Calculated properties

Calculations on the P_{i} defect in cubic CdS (#216) with hybrid DFT (HSE06) (remark: the guest may have taken a host atom's site) yield a distance from the P atom to its nearest neighbour, S (charge -1) of 2.10 Å.